Calculated properties

trigonal Ni2Al3 [P-3m1, #164], Y in solid solution, rich limits set by the pure elements or spontaneous vacancies, ignoring other compounds
functional: RPBE on r2SCAN geometries
remark: the same calculation in r2SCAN missed its lab check; this route is in doubt
Q (V_Ni mechanism, equilibrium, Ni-rich, from the most stable site): 5.81 eV
activation energy for Al-vacancy-mediated diffusion at equilibrium under Ni-rich conditions, referenced to the most stable site: 2.22 eV
activation energy for Ni-vacancy-mediated diffusion at equilibrium under Al-rich conditions, referenced to the most stable site: 1.86 eV
Q (V_Al mechanism, equilibrium, Al-rich, from the most stable site): 3.23 eV

cubic Ni3Si [Pm-3m, #221], Pd in solid solution, rich limits set by the pure elements or spontaneous vacancies, ignoring other compounds
functional: RPBE on r2SCAN geometries
remark: the same calculation in r2SCAN missed its lab check; this route is in doubt
Q (V_Ni mechanism, equilibrium, Ni-rich, from the most stable site): 2.30 eV
activation energy for Ni-vacancy-mediated diffusion at equilibrium under Si-rich conditions, referenced to the most stable site: 1.73 eV